Simulation summary

crystal	symmetry	system	theory	remark	result
Ta adatom defect in free-standing monolayer WS2 (2H phase)	-	-	r²SCAN+rVV10	the same atoms are lower as another defect; such values missed their lab check	(1+/0) charge transition level above the VBM 0.90 eV; donor ionization energy (1+/0) 1.07 eV; Fermi-level position of the +1/0 charge-state transition, with the vacuum level as zero -5.05 eV; acceptor ionization energy (0/1-) 1.91 eV; (0/1-) charge transition level below the CBM 0.06 eV; Fermi-level position of the 0/-1 charge-state transition, with the vacuum level as zero -4.04 eV
ZnO (zinc oxide)	-	Mo_{Zn} defect, μ_tot(q = +4) = 0 μB, μ_tot(q = +3) = 1 μB	DD-r²SCAN	an unsure charge correction	(4+/3+) charge transition level above the VBM 0.70 eV; (4+/3+) charge transition level below the CBM 2.65 eV
tetragonal rutile tin dioxide	-	Cd_{Sn} defect, μ_tot(q = -1) = 1 μB, μ_tot(q = -2) = 0 μB	DD-r²SCAN	-	(1-/2-) charge transition level above the VBM 1.72 eV; (1-/2-) charge transition level below the CBM 2.26 eV
ordered In₀.₅Al₀.₅P	#115	bismuth substitutional on aluminum	DD-RSH-CAM	spin-orbit coupling matters here, and is left out	(2+/1+) charge transition level above the VBM 0.51 eV; (2+/1+) charge transition level below the CBM 1.87 eV; (1+/0) charge transition level above the VBM 1.02 eV; donor ionization energy (1+/0) 1.36 eV
Mg3CdTe4	P-43m	C on Cd's site, an ordered alloy	G0W0 from r²SCAN + r²SCAN+rVV10 relaxation energies	spin-orbit coupling matters here, and is left out; the host's gap may be too narrow; not converged with the cell's size; not checked against measurements	(2+/1+) charge transition level above the VBM 0.86 eV; (1+/0) charge transition level above the VBM 1.24 eV
hexagonal lanthanum oxide	P-3m1	Sb_{La} defect, total spin moment of 1 μB in the -1 charge state and 0 μB in the -2 charge state, with a metastable structure in the -2 charge state	r²SCAN	one charge is never the lowest (negative U); this method missed its lab check	(1-/2-) charge transition level above the VBM 3.08 eV; (1-/2-) charge transition level below the CBM 1.14 eV
C (carbon)	Fd-3m	(Al_{C} + Al_{C}) complex, lowest-energy configuration for each charge state	r²SCAN	the pair may not be bound	acceptor ionization energy (0/1-) 3.33 eV; pressure coefficient of the (0/-1) transition level relative to the valence band maximum 10 meV/GPa; d[E_C − ε(0/-1)]/dP -4 meV/GPa
ordered In0.25Al0.75P	P-43m	Na_{i} defect, chemically ordered alloy	HSE06 + a hydrogenic model with r²SCAN's band mass	a lower state may be missing; the host's gap may be too narrow; this method missed its lab check	(1+/0) charge transition level above the VBM 2.32 eV; donor ionization energy (1+/0) 0.08 eV
4H-silicon carbide	-	defect pair of a Si vacancy defect and a vanadium substitutional on Si, hk configuration on Si sites, total magnetic moment 1 μ_B for q = 0 and 2 μ_B for q = -1	HSE	the same atoms are lower as another defect; the spin is unsure; may be a broken-symmetry spin state	acceptor ionization energy (0/1-) 1.55 eV; (0/1-) charge transition level below the CBM 1.59 eV
tetragonal hafnium oxide	-	Er_{Hf} defect	r²SCAN with HSE06 band edges	the host's gap may be too narrow; the carriers probably lie mostly on the host's atoms; set by a bond between the host's own atoms, which hardly bind the guest; this method missed its lab check; 4f levels left out	(1+/1-) charge transition level above the VBM 1.35 eV; (1+/1-) charge transition level below the CBM 5.02 eV
rutile titanium dioxide	P4_2/mnm	Re_{Ti} defect	DD-RSH-CAM	spin-orbit coupling matters here, and is left out; less sure for a partly filled d or f shell; a charge may not be stable	(2+/1+) charge transition level above the VBM 2.42 eV; (2+/1+) charge transition level below the CBM 1.70 eV
alpha-quartz silica	P3_221	(N_{O} + Mg_{Si}) complex, lowest-energy configuration for each charge state	DD-r²SCAN	not checked against measurements	(2+/1+) charge transition level above the VBM 3.45 eV
cubic indium oxide	-	(F_{i} + v_{In}) complex, on In bonded to 6 O at 2.19 Å on average, magnetization 2 μB per cell at charge 0 and 1 μB per cell at charge -1	DD-r²SCAN	the same atoms are lower as another defect; one charge is never the lowest (negative U)	acceptor ionization energy (0/1-) 2.51 eV; (0/1-) charge transition level below the CBM 1.01 eV
Si (silicon)	-	(Zn_{Si} + C_{Si}) complex, lowest-energy configuration for each charge state	r²SCAN	the spin is unsure	acceptor ionization energy (0/1-) 0.17 eV; pressure coefficient of the (0/-1) transition level relative to the valence band maximum -6 meV/GPa; d[E_C − ε(0/-1)]/dP -12 meV/GPa
cubic Sc2O3	Ia-3	vacancy of O, net spin 0 μB at charge 0 and 1 μB at charge -1	r²SCAN	one charge would lose its carrier to a band; this method missed its lab check	acceptor ionization energy (0/1-) 4.54 eV; (0/1-) charge transition level below the CBM -0.10 eV
wurtzite beryllium oxide	-	Ta_{i} defect	r²SCAN with HSE06 band edges	a lower state may be missing; spin-orbit coupling matters here, and is left out; less sure for a partly filled d or f shell; a charge may not be stable; the host's gap may be too narrow	acceptor ionization energy (0/1-) 7.00 eV; (0/1-) charge transition level below the CBM 2.57 eV